Computed values

| Compound | Space group | Functional | Lowest optical phonon at the zone centre (negative if imaginary) [cm⁻¹] |
|---|---|---|---|
| CaMnF6 | No. 12 | PET-OMat-S+D3(BJ) (machine-learned potential) | 35.06 |